DFT results

the rhombohedral PtZnGa2Al2 (010) surface (R3m) (d_slab = 8.4 Å) was studied in PBEsol, where its surface energy σ equals 1.2 J/m^2.